crystal	space group	system	method	result
orthorhombic Cu₆Au₅Ni	Cmmm	(010) face, t_film = 11.7 Å	EAM (force field)	surface formation energy 1.4 J m-2
monoclinic ULi₂Te₃	C2/m	(010) face, t_film = 6.4 Å	DFT-PBEsol	largest on-site spin moment 2.105 Bohr magnetons